Calculated properties

Within HSE06 on r2SCAN geometries, a Ga atom (bonded to 5 O; to 4 O without the defect; 3.33 Å from the defect) at an O vacancy (charge +2; the missing O was bonded to 1 Ga and 2 Zn; nearest metals Zn at 2.2 Å, Zn at 2.4 Å, Ga at 2.5 Å, Ga at 2.7 Å and Ga at 2.7 Å) in a-InGaZnO4 (cooling rate 270 K/ps) (remark: such values missed their lab check; a learned potential made the glass; includes a lasting rearrangement of the glass) is found to have a C_Q (e²qQ/h) of ⁷¹Ga of 28.7 MHz.